DFT results

crystal	system	method	remark	E_seg relative to a substitutional site in bulk MoSi2 (negative if bound) [eV]
Mn on the Si site at the (112)[1-10] symmetric tilt grain boundary in C11b MoSi2	substituting for Si on the boundary plane, one solute atom per 0.82 nm²	DFT-r2SCAN	not checked against measurements; the solute relaxes over 1 Å off that site	-0.67